Computed values

| formula | system | theory | remark | result |
|---|---|---|---|---|
| hydroxylated α-cristobalite SiO2(101) (single silanols, 4.9 OH/nm²) | band of the Si-O stretch of OH bonded to Si (3 modes per cell) at the reacting site after the step O-HfCl3* + N2H4 → O-HfCl2(NHNH2)* + HCl (earlier: HfCl4 binds at O-H and loses Cl as HCl), in-plane cell area of 1.6 nm² | r2SCAN+rVV10 | such values missed their lab check in r2SCAN+rVV10; the product may have lower forms | harmonic wavenumber (intensity-weighted mean) 963 cm-1; harmonic wavenumber with D in place of H 948 cm-1 |
| clean Ru(0001) | band of the wag of NH2 bonded to two Ru (one mode per cell) at the reacting site before the step NH2* → NH* + H* (earlier: NH2 is adsorbed alone), in-plane cell area of 1.0 nm² | r2SCAN+rVV10 | such values missed their lab check in r2SCAN+rVV10 | harmonic wavenumber 702 cm-1; harmonic wavenumber with D in place of H 543 cm-1 |
| adsorbate-free β-Si3N4(0001) surface | band of the N-C stretch of CH2 bonded to C and N (the 4th highest in wavenumber of 4 such; one mode per cell) at the reacting site after the step Hf(NEtMe)4 → Hf(NEtMe)3* + NEtMe*, in-plane cell area of 1.5 nm² | r2SCAN+rVV10 | such values missed their lab check in r2SCAN+rVV10; the product may have lower forms | harmonic wavenumber 825 cm-1; harmonic wavenumber with D in place of H 700 cm-1 |
| aminated monoclinic HfO2(001) with surface densities of 3.8 bridging NH2/nm² and 3.8 bridging OH/nm² | band of the symmetric C-H stretch of CH3 bonded to Si (3 modes per cell) at the reacting site after the step N-H* + SiMe3(NMe2) → N-SiMe3* + HNMe2, in-plane cell area of 1.1 nm² | rev-vdW-DF2 | such values missed their lab check in r2SCAN+rVV10; the product may have lower forms | harmonic wavenumber (intensity-weighted mean) 2923 cm-1 |